Calculated properties

Calculations on the gas-phase dissociation CF3OH⁻ (in loosely held pieces) → CF3 + OH⁻ (parent molecule: trifluoromethanol) with ωB97M-V//ωB97X-D3(BJ) (remark: not checked against measurements) yield a D(0 K) of 3.80 eV.

Calculations on the gas-phase reaction Zn(CF3)⁻ → Zn + CF3⁻ with ωB97M-V//ωB97X-D3(BJ) (remark: not checked against measurements) yield a D(0 K) of 0.69 eV.

Calculations on the gas-phase dissociation 1,3,5-C6H3F3⁻ → C6H2F3 (SMILES Fc1[c]c(F)cc(F)c1) + H⁻ (parent molecule: 1,3,5-trifluorobenzene) with ωB97M-V//ωB97X-D3(BJ) (remark: not checked against measurements; the ion is at best metastable) yield a D(0 K) of 3.76 eV.

With ωB97M-V//ωB97X-D3(BJ), we obtain for the gas-phase dissociation HfMeCl2⁻ → HfMeCl⁻ + Cl (remark: not checked against measurements) a D(0 K) of 5.45 eV.

Calculations on the gas-phase dissociation tBuSH⁺ → (CH3)2CSH + CH3⁺ (parent molecule: tert-butanethiol) with ωB97M-V//ωB97X-D3(BJ) (remark: not checked against measurements) yield a D(0 K) of 4.32 eV.

Calculations on the gas-phase dissociation In(C5Me5)Me⁺ → InMe⁺ + C5Me5 with ωB97M-V//ωB97X-D3(BJ) (remark: not checked against measurements) yield a D(0 K) of 2.98 eV.

Calculations on the gas-phase dissociation SiMe(OEt)⁺ → Si(OEt) + CH3⁺ with ωB97M-V//ωB97X-D3(BJ) (remark: not checked against measurements) yield a D(0 K) of 5.12 eV.

Calculations on the gas-phase dissociation Me-amd⁺ (rearranged) → CH3NCCH3 + NMe⁺ (rearranged) (parent molecule: the neutral radical of the N,N'-dimethylacetamidinato ligand) with ωB97M-V//ωB97X-D3(BJ) (remark: not checked against measurements) yield a D(0 K) of 2.83 eV.

Calculations on the gas-phase dissociation LaCl2(OMe)⁻ → LaCl(OMe)⁻ + Cl with ωB97M-V//ωB97X-D3(BJ) (remark: not checked against measurements) yield a D(0 K) of 5.39 eV.

Calculations on the gas-phase dissociation NiCl2(NMe3)⁻ → NiCl2⁻ + NMe3 with ωB97M-V//ωB97X-D3(BJ) (remark: not checked against measurements) yield a D(0 K) of 0.38 eV.

With ωB97M-V//ωB97X-D3(BJ), we obtain for the gas-phase dissociation SeO2F⁻ → SeOF + O⁻ (remark: not checked against measurements) a D(0 K) of 5.30 eV.

Calculations on the gas-phase dissociation RhMe(CO)3⁺ → RhMe(CO)2 + CO⁺ with ωB97M-V//ωB97X-D3(BJ) (remark: not checked against measurements) yield a D(0 K) of 7.56 eV.

With ωB97M-V//ωB97X-D3(BJ), we obtain for the gas-phase dissociation SnCl3(OMe)⁻ → SnCl3 + OCH3⁻ (remark: not checked against measurements) a D(0 K) of 3.78 eV.

Calculations on the gas-phase dissociation MoO2ClI⁻ → MoOClI⁻ + O with ωB97M-V//ωB97X-D3(BJ) (remark: not checked against measurements; unsure, as CCSD(T) disagrees) yield a D(0 K) of 6.30 eV.

Calculations on the gas-phase dissociation SnCl(OH)2⁻ → SnCl(OH) + OH⁻ with ωB97M-V//ωB97X-D3(BJ) (remark: not checked against measurements) yield a D(0 K) of 3.50 eV.

With ωB97M-V//ωB97X-D3(BJ), we obtain for the gas-phase dissociation GaMe2(NMe2)⁺ → GaMe2 + NMe2⁺ (remark: not checked against measurements; a ground state's spin is unsure; the ion is taken intact, though it has a lower isomer) a D(0 K) of 4.80 eV.

With ωB97M-V//ωB97X-D3(BJ), we obtain for the gas-phase dissociation MnMe⁺ → Mn⁺ + CH3 (remark: not checked against measurements) a D(0 K) of 2.16 eV.

With ωB97M-V//ωB97X-D3(BJ), we obtain for the dissociation of isolated CoI⁻ to the Co⁻ + I limit (remark: not checked against measurements; includes a large, rough spin-orbit shift; a ground state's spin is unsure) a D(0 K) of 3.37 eV.

Calculations on the gas-phase dissociation c-C4H3F5⁻ (much stretched) → C4H3F4⁻ (SMILES F[C]1CC(F)C1(F)F) + F (parent molecule: 1,1,2,2,3-pentafluorocyclobutane) with ωB97M-V//ωB97X-D3(BJ) (remark: not checked against measurements; the ion is at best metastable) yield a D(0 K) of 3.18 eV.

Calculations on the gas-phase dissociation HfCpMe3⁺ → HfCpMe2 + CH3⁺ with ωB97M-V//ωB97X-D3(BJ) (remark: not checked against measurements) yield a D(0 K) of 4.76 eV.

Calculations on the unimolecular decomposition of the free MgF(OH) cation to F + Mg(OH)⁺ with ωB97M-V//ωB97X-D3(BJ) (remark: not checked against measurements) yield a D(0 K) of 2.58 eV.

With ωB97M-V//ωB97X-D3(BJ), we obtain for the gas-phase dissociation IrCp(CO)(PMe3)⁺ → Ir(CO)(PMe3) + Cp⁺ (remark: not checked against measurements) a D(0 K) of 6.02 eV.

With ωB97M-V//ωB97X-D3(BJ), we obtain for the unimolecular decomposition of the isolated AlCl2(AsH3) cation to AlCl2 + AsH3⁺ (remark: not checked against measurements) a D(0 K) of 3.84 eV.

Calculations on the reaction BF(NH2)⁺(g) → B(NH2)(g) + F⁺(g) with ωB97M-V//ωB97X-D3(BJ) (remark: not checked against measurements) yield a D(0 K) of 15.84 eV.